Crystal; System; Theory; Remark; Result
wet chemical oxidation of the Si-Ge bond in SiGe (cluster model Si(OH)F2-GeH3) by HO2⁻ in water; microsolvated by 3 additional H2O, c(etchant) = 1 mol/L, oxidation in multiple steps; ωB97M-V/SMD//B3LYP-D4; this method missed its lab check; "relative Gibbs energy of the pre-reactive complex (25 °C, separated reactants as zero) -32.6 kJ/mol; G_rel of the intermediate (adduct, 25 °C, separated reactants as reference) -41.0 kJ/mol; relative Gibbs energy of TS2 at 25 °C (forming Ge–O, breaking Si–Ge and O–O, transferring H, separated reactants = 0) -12.0 kJ/mol; relative Gibbs energy of the post-reaction complex (25 °C, separated reactants as zero) -511.0 kJ/mol"
Si-C bond rupture in the Si(OH)3-C2H5 model cluster by HF2⁻(aq), representing a pristine or plasma-processed low-k film; 3 additional explicit H₂O, etchant at 1 mol L⁻¹, associative reaction path; PBE0-D3(BJ)/SMD//B3LYP-D4; this method missed its lab check; "relative Gibbs energy of the pre-reactive complex (25 °C, separated reactants as zero) 6.0 kJ/mol; free energy of the Si–F bond-forming transition state TS1 relative to the isolated reactants at 25 °C 69.7 kJ/mol; G_rel of the intermediate (adduct, 25 °C, separated reactants as reference) 54.0 kJ/mol; ΔG of TS2 vs. separated reactants (Si–C cleavage + H transfer, 25 °C) 161.1 kJ/mol; relative Gibbs energy of the post-reaction complex (25 °C, separated reactants as zero) -90.2 kJ/mol"
Si-H bond oxidation by H2O2 together with NH3 in water, with the Si(SiH3)F2-H cluster representing silicon; 3 additional explicit water molecules, 1 M preassociated etchant, stepwise oxidation; LC-ωPBE-D3(BJ)/SMD//B3LYP-D4; this method missed its lab check; "relative Gibbs energy of the pre-reactive complex (25 °C, separated reactants as zero) 27.1 kJ/mol; Gibbs free energy of the first transition state (Si-O bond formation and H transfer) relative to the separated reactants at 25 °C 29.2 kJ/mol; G_rel of the intermediate (adduct, 25 °C, separated reactants as reference) -10.4 kJ/mol; G_rel of TS2 (H–O formation + Si–H scission + O–O scission + H transfer, 25 °C, zero at isolated reactants) 76.1 kJ/mol; relative Gibbs energy of the post-reaction complex (25 °C, separated reactants as zero) -474.4 kJ/mol"
aqueous silicon–hydrogen bond oxidation in the Si(SiH3)3–H cluster model of Si with HO2⁻ as the oxidant; microsolvated by 2 additional H2O, c(etchant) = 1 mol/L, oxidation in multiple steps; LC-ωPBE-D3(BJ)/SMD//B3LYP-D4; this method missed its lab check; "relative Gibbs energy of the pre-reactive complex (25 °C, separated reactants as zero) 34.4 kJ/mol; free energy of the Si–O bond-forming transition state TS1 relative to the isolated reactants at 25 °C 42.2 kJ/mol; G_rel of the intermediate (adduct, 25 °C, separated reactants as reference) 42.3 kJ/mol; G_rel of TS2 (H–O formation + Si–H scission + O–O scission + H transfer, 25 °C, zero at isolated reactants) 127.2 kJ/mol; relative Gibbs energy of the post-reaction complex (25 °C, separated reactants as zero) -403.1 kJ/mol"
HF2⁻-induced rupture of the Si–C bond of SiF3-CH2CH2SiH3 (a molecular model of SiC or SiCO) in aqueous media; 3 additional explicit H₂O, etchant at 1 mol L⁻¹, associative reaction path; PBE0-D3(BJ)/SMD//B3LYP-D4; this method missed its lab check; "relative Gibbs energy of the pre-reactive complex (25 °C, separated reactants as zero) 36.8 kJ/mol; free energy of the Si–F bond-forming transition state TS1 relative to the isolated reactants at 25 °C 38.1 kJ/mol; ΔG of the first intermediate (adduct) vs. separated reactants at 25 °C 8.3 kJ/mol; ΔG‡ of TS2 (Si–F bond making with H transfer, 25 °C) measured from the separated reactants 46.4 kJ/mol; G_rel of intermediate 2 (adduct, 25 °C, reference: reactants at infinite separation) 40.0 kJ/mol; TS3 Gibbs energy relative to the separated reactants at 25 °C (Si-C breaks, H transfers) 115.5 kJ/mol"
wet-chemical oxidation of the Si-Si bond in the silicon model cluster SiH3-SiH3 by aqueous HO2⁻; multi-step oxidation in 1 M etchant, no added explicit water molecules; DLPNO-CCSD(T)/CBS//B3LYP-D4 plus ωB97M-V/SMD solvation; "this method missed its lab check; with so few waters the separated reactants lie too high, so the etchant seems too reactive"; "relative Gibbs energy of the pre-reactive complex (25 °C, separated reactants as zero) 23.5 kJ/mol; free energy of the Si–O bond-forming transition state TS1 relative to the isolated reactants at 25 °C 31.3 kJ/mol; Gibbs free energy change from the isolated reactants to the first intermediate, in which the bond remains intact, at 25 °C -5.4 kJ/mol; ΔG(TS2) relative to separated reactants at 25 °C, Si–O forms and Si–O breaks 25.2 kJ/mol; G_rel of intermediate 2 (adduct, 25 °C, reference: reactants at infinite separation) -5.9 kJ/mol; Gibbs energy of the third transition state relative to the separated reactants (Si-O forms, Si-Si breaks and O-O breaks, 25 °C) 9.9 kJ/mol"
the aqueous cleavage of the Si-N bond of Si(NH2)F2-NHSiH3 (a cluster model of silicon nitride) by water (helped by NH3); 3 further explicit waters, etchant at 1 mol/L, associative path; LC-ωPBE-D3(BJ)/SMD//B3LYP-D4; this method missed its lab check; "relative Gibbs energy of the pre-reactive complex (25 °C, separated reactants as zero) 31.4 kJ/mol; Gibbs free energy of the first transition state (Si-O bond formation and H transfer) relative to the separated reactants at 25 °C 43.2 kJ/mol; ΔG of the first intermediate (adduct) vs. separated reactants at 25 °C -7.5 kJ/mol; TS2 free energy referenced to the free reactants (H-transfer step, T = 25 °C) -7.9 kJ/mol; G_rel of intermediate 2 (adduct, 25 °C, reference: reactants at infinite separation) -29.3 kJ/mol; Gibbs free energy of TS3 (Si-O bond formation) relative to the separated reactants at 25 °C 12.3 kJ/mol"
F⁻-mediated splitting of SiF3-OSi(OH)3 (SiO2 model cluster) at its Si–O bond under aqueous conditions; without additional explicit water molecules, etchant 1 mol L⁻¹, associative route; LC-ωPBE-D3(BJ)/SMD//B3LYP-D4; "this method missed its lab check; with so few waters the separated reactants lie too high, so the etchant seems too reactive"; "relative Gibbs energy of the pre-reactive complex (25 °C, separated reactants as zero) -46.1 kJ/mol; free energy of the Si–F bond-forming transition state TS1 relative to the isolated reactants at 25 °C -41.2 kJ/mol; G_rel of the intermediate (adduct, 25 °C, separated reactants as reference) -107.5 kJ/mol; relative Gibbs energy of the post-reaction complex (25 °C, separated reactants as zero) 41.1 kJ/mol"
Hf–O rupture in Hf(OH)3–OZr(OH)3 by HF2⁻ in aqueous medium (cluster model, doped or mixed HfO2); explicit solvation by 3 further H2O, 1 mol dm⁻³ etchant, mechanism in which the metal first coordinates the new ligand; PBE0-D3(BJ)/SMD//B3LYP-D4; "this method missed its lab check; includes the metal's uptake of water; the metal may hold too few waters; forms with a further bridge, which can be much lower, were left out"; "relative Gibbs energy of the pre-reactive complex (25 °C, separated reactants as zero) -50.6 kJ/mol; Gibbs free energy of the first transition state (Hf-F bond formation and H transfer) relative to the separated reactants at 25 °C -33.7 kJ/mol; relative free energy ΔG of IM1 at 25 °C (bond still intact, new ligand other than water at the metal centre, separated reactants taken as zero) -100.2 kJ/mol; free energy of the second transition state (formation of the Hf–F bond) relative to the isolated reactants at 25 °C -67.3 kJ/mol; ΔG of the second intermediate vs. separated reactants (bond intact, new ligand other than H2O on the metal, 25 °C) -137.0 kJ/mol; Gibbs free energy change from the isolated reactants to transition state 3 (hafnium–oxygen bond scission) at 25 °C -82.9 kJ/mol"
Ta-O bond breaking by OH⁻(aq) in Ta2O5 modeled as a TaO(OH)2-OTaO(OH)2 cluster; hydrolysis route, +1 explicit H2O, 1 M etchant; r2SCAN-D4/SMD//B3LYP-D4; "this method missed its lab check; includes the metal's uptake of water; the metal may hold too few waters; with so few waters the separated reactants lie too high, so the etchant seems too reactive; forms with a further bridge, which can be much lower, were left out"; "relative Gibbs energy of the pre-reactive complex (25 °C, separated reactants as zero) -117.9 kJ/mol; Gibbs energy of the activated complex for tantalum–oxygen bond rupture minus that of the isolated reactants at 25 °C -74.8 kJ/mol; relative Gibbs energy of the post-reaction complex (25 °C, separated reactants as zero) -76.8 kJ/mol"
aqueous cleavage of the Si-H bond of SiH-H on an edge of a ten-atom cage cut from silicon and capped with H, as on a (100) face (a cluster model of silicon) by OH⁻ with N(CH3)4⁺; 3 extra explicit H2O, [preassociated etchant] = 1 M, associative mechanism; r2SCAN-D4/SMD//B3LYP-D4; this method missed its lab check; "relative Gibbs energy of the pre-reactive complex (25 °C, separated reactants as zero) 29.1 kJ/mol; free energy of the Si–O bond-forming transition state TS1 relative to the isolated reactants at 25 °C 48.4 kJ/mol; ΔG of the first intermediate (adduct) vs. separated reactants at 25 °C 22.0 kJ/mol; ΔG(isolated reactants → transition state 2) for cleavage of the Si–H bond at 25 °C 54.5 kJ/mol; free energy of intermediate 2, with the bond cleaved and a new group on the centre, relative to the isolated reactants at 25 °C 38.5 kJ/mol; relative Gibbs energy of the post-reaction complex (25 °C, separated reactants as zero) -59.9 kJ/mol"
aqueous cleavage of the Al-O bond of Al(OH)2(H2O)-OSi(OH)3 (a cluster model of a silicate of Al) by two HF; pathway with the new ligand coordinating to the metal first, 3 additional explicit waters, preformed etchant complex at 1 mol/L; ωB97M-V/SMD//B3LYP-D4; "this method missed its lab check; includes the metal's uptake of water; the metal may hold too few waters; forms with a further bridge, which can be much lower, were left out"; "relative Gibbs energy of the pre-reactive complex (25 °C, separated reactants as zero) -36.0 kJ/mol; relative free energy ΔG of IM1 at 25 °C (bond still intact, new ligand other than water at the metal centre, separated reactants taken as zero) -75.1 kJ/mol"
aqueous-phase hydrolysis of the Si-C linkage by H3O⁺ in the Si(CH3)(OH)2-CH3 cluster representing a low-κ organosilicate dielectric; 3 more waters included explicitly, 1 mol dm⁻³ etchant, proceeds dissociatively; ωB97M-V/SMD//B3LYP-D4; "this method missed its lab check; probably too high, as the hydronium must stay beside the bond"; "relative Gibbs energy of the pre-reactive complex (25 °C, separated reactants as zero) 29.6 kJ/mol; Gibbs energy of the first transition state relative to the separated reactants (Si-C breaks and H transfer, 25 °C) 161.9 kJ/mol; G_rel of the intermediate (bond cleaved without replacement, T = 25 °C, isolated reactants as zero) 108.4 kJ/mol; relative Gibbs energy of the post-reaction complex (25 °C, separated reactants as zero) -52.4 kJ/mol"
In-O bond breaking by H2O2(aq), without O-O scission, in In2O3 modeled as an In(OH)F(H2O)-OIn(OH)2(H2O) cluster; explicit solvation by 3 further H2O, 1 mol dm⁻³ etchant, mechanism in which the metal first coordinates the new ligand; LC-ωPBE-D3(BJ)/SMD//B3LYP-D4; "this method missed its lab check; includes the metal's uptake of water; the metal may hold too few waters; forms with a further bridge, which can be much lower, were left out"; "relative Gibbs energy of the pre-reactive complex (25 °C, separated reactants as zero) -54.6 kJ/mol; free energy of the In–O bond-forming transition state TS1 relative to the isolated reactants at 25 °C -32.4 kJ/mol; intermediate free energy referenced to the free reactants (bond not yet broken, entering group other than water bonded to the metal, 25 °C) -53.6 kJ/mol; ΔG(isolated reactants → transition state 2) for cleavage of the In–O bond at 25 °C -12.7 kJ/mol; relative Gibbs energy of the post-reaction complex (25 °C, separated reactants as zero) -26.8 kJ/mol"
H3O⁺-promoted hydrolysis of the Si–H bond of SiH3-H in aqueous acid; 3 additional explicit water molecules, 1 M etchant, direct pathway without adduct formation; ωB97M-V/C-PCM//B3LYP-D4; "this method missed its lab check; probably too high, as the hydronium must stay beside the bond"; "relative Gibbs energy of the pre-reactive complex (25 °C, separated reactants as zero) 37.4 kJ/mol; ΔG(separated reactants → TS) at 25 °C for Si–H rupture accompanied by Si–O formation and 3 H transfers 128.6 kJ/mol; relative Gibbs energy of the post-reaction complex (25 °C, separated reactants as zero) -15.6 kJ/mol"
Si-N bond breaking by H2F3⁻(aq) in SiCN modeled as a Si(CH3)(NH2)2-NHSiH3 cluster; 3 additional explicit H₂O, etchant at 1 mol L⁻¹, associative reaction path; LC-ωPBE-D3(BJ)/SMD//B3LYP-D4; this method missed its lab check; "relative Gibbs energy of the pre-reactive complex (25 °C, separated reactants as zero) -11.0 kJ/mol; free energy of the Si–F bond-forming transition state TS1 relative to the isolated reactants at 25 °C 15.7 kJ/mol; ΔG of the first intermediate (adduct) vs. separated reactants at 25 °C -34.0 kJ/mol; Gibbs free energy of TS2 (2 H transfers) relative to the separated reactants at 25 °C -23.1 kJ/mol; G_rel of intermediate 2 (adduct, 25 °C, reference: reactants at infinite separation) -44.6 kJ/mol; Gibbs free energy of TS3 (Si-F bond formation) relative to the separated reactants at 25 °C -5.1 kJ/mol"